Computed values

Crystal, Space group, System, Method, DOS within ~0.2 eV of E_F [states/eV per atom]
Nb3Ta2Te4, Cm, -, HSE06, 0.398
IrMo2, Cmcm, -, r²SCAN, 0.826
Sn2NbSe2S4, C2/m, "(001) biaxial strain, ε = +0.75%", HSEsol, 0.173
CrN, P63/mmc, -2% uniaxial strain parallel to [1-100], LDA, 0.682